Task: estimate the DFT (LDA) result for PbSi7C2Ge6 in Imm2 (+1.6% uniaxial strain along [001], other dimensions held).
Answer: calculated band gap 0.00 eV

Task: estimate the r²SCAN+D3(BJ) result for monoclinic ordered In₀.₇₅Al₀.₂₅P₀.₇₅Sb₀.₂₅ in Cm.
Answer: calculated band gap 0.48 eV

Task: estimate the PBE0 result for hexagonal Li₂Ba₂SbBi in P-6m2.
Answer: calculated band gap 1.85 eV

Task: estimate the HSEsol result for trigonal PtAuNi₂Si₂ in P3m1.
Answer: calculated band gap 0.00 eV

Q: What does DFT-PBEsol give for tetragonal RuNi₅Sn₂ in I4/mmm?
A: The calculated band gap is 0.00 eV.

Q: What does HISS give for orthorhombic SrNbO₃ in Imma?
A: The calculated band gap is 0.00 eV.

Q: What does RS-DDH give for orthorhombic KLi₂As in Pmmn?
A: The calculated band gap is 1.68 eV.

Q: What does r²SCAN+rVV10 give for tetragonal ZrMoSi₆ in P4/mmm?
A: The calculated band gap is 0.00 eV.